Task: estimate the PET-OMat-S (machine-learned potential) result for Au2PdTi (No. 59) (remark: without LO-TO splitting).
Answer: maximum zone-center phonon frequency (no LO-TO splitting) 202 cm-1

Task: estimate the PET-OMat-S (machine-learned potential) result for Hf4CuGa (P4/mcc) (remark: without LO-TO splitting).
Answer: maximum zone-center phonon frequency (no LO-TO splitting) 239 cm-1